{"formula": "Nb3RuCN2", "sg": "Imm2", "xc": "PBEsol+DMFT", "largest lasting moment of a d shell in the paramagnet [μB]": 0.092, "largest instantaneous moment of a d shell [μB]": 1.653, "mass enhancement of the quasiparticles": 1.127}
{"formula": "Zn2SnSiN4", "sg": "I-4", "case": "-1% biaxial strain in the (001) plane", "xc": "DFT-r2SCAN", "volume [Å³/atom]": 12}
{"formula": "Hf3TiIn", "sg": "Imm2", "case": "+3% uniaxial strain along [100], other dimensions held", "xc": "DFT-r2SCAN", "lowest optical phonon at the zone centre (negative if imaginary) [cm⁻¹]": 50.82}
{"formula": "orthorhombic HfNbB2", "sg": "Amm2, no. 38", "xc": "PBEsol+DMFT", "largest lasting moment of a d shell in the paramagnet [μB]": 0.076, "largest instantaneous moment of a d shell [μB]": 1.693, "mass enhancement of the quasiparticles": 1.047}
{"formula": "hexagonal MgBaOS", "sg": "P63mc, no. 186", "case": "keeping the BaCdOS lattice", "xc": "HISS+SOC", "calculated band gap [eV]": 5.0}
{"formula": "antiferroelectric potassium cyanide", "xc": "vdW-DF3-opt1", "volume [Å³/atom]": 21}
{"formula": "trigonal ZrBaP2O8", "sg": "P-3m1, no. 164", "xc": "HSE12", "calculated smallest direct gap [eV]": 6.407}
{"formula": "CsNaLa2O4", "sg": "P-6m2", "xc": "PET-OMat-S+D3(BJ) (machine-learned potential)", "remark": "doubtful: the cell is unstable against strain in DFT", "elastic constant C11 [GPa]": 142.8, "elastic constant C12 [GPa]": 68.75, "elastic constant C13 [GPa]": 27.88, "elastic constant C33 [GPa]": 105.7, "elastic constant C44 [GPa]": -3.72}
{"formula": "trigonal Cr2S3Se", "sg": "P3m1, no. 156", "case": "external pressure of 4 GPa", "xc": "r²SCANh", "calculated smallest direct gap [eV]": 1.063}
{"formula": "NaCeSe2", "sg": "R-3m", "xc": "DFT-r2SCAN", "net magnetic moment [μB/atom]": 0.2}
{"formula": "orthorhombic Pb2Se3S", "sg": "Fmm2, no. 42", "xc": "TPSS", "remark": "doubtful: the cell and its end members may not have kept one structure", "energy of mixing from PbSe2 and PbS2 in the I4/mcm structure [meV/atom]": 10.84}
{"formula": "monoclinic Sn4SiGe3", "sg": "Cm, no. 8", "case": "under uniaxial strain of +1% in the [001] direction", "xc": "SevenNet-0+D3(BJ) (machine-learned potential)", "remark": "without LO-TO splitting", "highest zone-center phonon frequency [cm-1]": 319}
{"formula": "trigonal AgMgNaF6", "sg": "P312, no. 149", "case": "keeping the NaMgCuF6 lattice", "xc": "DFT-r2SCAN", "remark": "doubtful: the cells may be in different spin or electronic states, so their differences needn't come from the stated change", "lowest optical phonon at the zone centre (negative if imaginary) [cm⁻¹]": -139.7}
{"formula": "RbTaN2", "sg": "R-3m", "xc": "SevenNet-0 (machine-learned potential)", "remark": "without LO-TO splitting", "highest zone-center phonon frequency [cm-1]": 574}
{"formula": "orthorhombic Li2SiS3", "sg": "Cmc21, no. 36", "case": "external pressure of 2 GPa", "xc": "evGW0@PBEsol", "calculated smallest direct gap [eV]": 5.157}
{"formula": "B3N2P", "sg": "P3m1", "xc": "MACE-MPA-0 (machine-learned potential)", "formation energy [eV/atom]": -0.5}